Calculations on NaCl-type InTe with PBE+SOC yield a near-Fermi-level density of states (DOS, window half-width ≈ 0.2 eV) of 0.461 states/eV per atom.
Calculations on the (11-20) surface plane of hcp Ti (8.8 Å film) with WC (remark: doubtful) yield a near-Fermi-level density of states (DOS, window half-width ≈ 0.2 eV) of 1.097 states/eV per atom.
With r²SCAN, we obtain for the (001) surface of C54 TiSi2 (space group Fddd) (10.7 Å film) a near-Fermi-level density of states (DOS, window half-width ≈ 0.2 eV) of 0.534 states/eV per atom.
With GGA-PBEsol, we obtain for the (001) surface plane of W2C (space group Pbcn) (10.4 Å film) a near-Fermi-level density of states (DOS, window half-width ≈ 0.2 eV) of 0.623 states/eV per atom.